DFT results

baddeleyite-type HfO₂, Cu substitutional on Hf, spin state with total moment 1 μB for defect charge 0 and 2 μB for defect charge -1, metastable form of the defect at charge -1 / DD-r²SCAN (remark: the same atoms are lower as another defect; the host also self-traps holes; such barriers missed their lab check, and real ones can be far lower) / classical hole-capture energy barrier from the crossing of the configuration-coordinate curves, initial charge -1 0.06 eV / hole capture barrier from Marcus theory (initial charge state -1) 0.02 eV